First-principles data

Task: estimate the r²SCAN on r²SCAN+rVV10 geometries result for an O atom (in CH3O; bonded to C, and to 2 Zn of the surface) of the adsorbed product of the step MeOH → OMe* + H* (MeOH dissociates at a bond to H) on bare w-ZnO(10-10) (adsorbed at a surface density of 0.75 × 10¹⁴ per cm²) (remark: the product may have lower forms).
Answer: Bader atomic charge q(O) in the electronic ground state -1.20 e, atoms-in-molecules (AIM) charge on O with the core vacancy present and its charge counted -0.72 e and extra electrons in the adsorbate's Bader volumes with the core hole relative to the ground state (overestimate of charge transfer) 0.31